First-principles data

formula, space group, method, result
OsO2F, #20, r2SCAN+rVV10, ΔH_f -1.4 eV/atom
BaPt3ZnAl4, #63, r2SCAN+rVV10, density 8.73 g cm⁻³; ΔE vs. competing phases 12 meV atom⁻¹; energy of cohesion 5.03 eV/atom; DOS(E_F) 0.38 per eV per atom